Computed values

Q: What does ωB97X-D3(BJ) give for the product complex of the gas-phase silylation MoHCp(CO)3 + SiH4 → MoH(SiH3)(CO)3 + CpH (singlet spin state)?
A: The Mo-C distance (bond that the reaction breaks) is 2.24 Å, the Mo-C Mayer bond order (bond that the reaction breaks) is 2.17, the H-Si distance (bond that the reaction breaks) is 5.26 Å, the H-Si Mayer bond order (bond that the reaction breaks) is 0.00, the Mo-Si distance (bond that the reaction forms) is 2.56 Å and the Mo-Si Mayer bond order (bond that the reaction forms) is 0.77.